Simulation summary

1. H3O⁺-assisted cleavage of the Si–N bond of Si(NHSiH3)(OH)2-NHSiH3 (a Si3N4 model cluster) by HF in water, associative mechanism, 3 additional explicit waters, preformed etchant complex at 1 mol/L: ωB97M-V/SMD//B3LYP-D4 (remark: this method missed its lab check) Gibbs energy of the second intermediate relative to the separated reactants (adduct, 25 °C) -20.1 kJ/mol, Gibbs energy of the second transition state relative to the separated reactants (H transfer, 25 °C) -13.7 kJ/mol, Gibbs energy of the third intermediate relative to the separated reactants (adduct, 25 °C) -48.2 kJ/mol
2. the aqueous cleavage of the Si-O bond of Si(OH)3-OSiH3 (a cluster model of SiO2) by HF with H3PO4, 3 further explicit waters, etchant at 1 mol/L, its parts already together, associative path: ωB97M-V/SMD//B3LYP-D4 (remark: this method missed its lab check) Gibbs energy of the second intermediate relative to the separated reactants (adduct, 25 °C) 28.4 kJ/mol